Task: estimate the r2SCAN+rVV10 result for a surface Co atom (bonded to 9 Co, and to 2 O of the adsorbate; 0.2 Å above the adsorbate-free surface's top heavy atom) beside reacted H2O2 (split into 2 × OH (on Co)) on uncovered (0001) face of cobalt (θ = 1.19 nm⁻²) (remark: other products may be lower).
Answer: length of the shortest cobalt–cobalt bond 2.43 angstrom, longest Co-Co bond distance 2.63 angstrom and substrate–adsorbate bond distance d(Co–O) 2.03 angstrom